First-principles data

- fcc Cu(111)/hcp Ti(0001) (2 atomic layers)/fcc Cu(111) stack, bottom-up layer order, 4:3:4 surface meshes in the common cell, largest strain 0.4%, in-plane misorientation of close-packed rows 30° between layers 1 and 2 and 30° between layers 2 and 3, twinned electrodes: r2SCAN (remark: an idealized interface; a lower structure may exist) interlayer spacing (between the lower Cu and the Ti) 2.27 Å, shortest Cu-Ti distance (between the lower Cu and the Ti) 2.49 Å
- fcc Cu(001) / Si-terminated fluorite CoSi2(001) junction, bottom-up layer order, 9:4 surface-cell ratio, up to 0.5% applied strain, close-packed rows parallel: r2SCAN (remark: an idealized interface; a lower structure may exist) interlayer spacing (between the lower Cu and the upper CoSi2) 2.01 Å, shortest Cu-Si distance (between the lower Cu and the upper CoSi2) 2.29 Å, shortest Cu-Co distance (between the lower Cu and the upper CoSi2) 3.43 Å
- C11b MoSi$_2$(110)/TaN(111)/C11b MoSi$_2$(110) junction with 3 atomic layers of Ta-terminated rock-salt TaN, bottom-up layer order, 3:7:3 surface meshes in the common cell, largest strain 3.3%, in-plane misorientation of close-packed rows 19° between layers 1 and 2 and 19° between layers 2 and 3: r2SCAN (remark: an idealized interface) interlayer spacing (between the TaN and the upper MoSi2) 2.32 Å, shortest N-Si distance (between the TaN and the upper MoSi2) 3.68 Å, shortest N-Mo distance (between the TaN and the upper MoSi2) 3.73 Å, shortest Ta-Si distance (between the TaN and the upper MoSi2) 2.47 Å, shortest Ta-Mo distance (between the TaN and the upper MoSi2) 2.66 Å
- the fcc Ir(111) / D022 Al3Nb(112) junction, listed from the bottom up, matched at 13:3 surface cells, strained by up to 2.2%, each crystal's close-packed rows turned from the last one's by 21°: r2SCAN (remark: an idealized interface) interlayer spacing (between the lower Ir and the upper Al3Nb) 2.24 Å, shortest Ir-Al distance (between the lower Ir and the upper Al3Nb) 2.42 Å, shortest Ir-Nb distance (between the lower Ir and the upper Al3Nb) 2.54 Å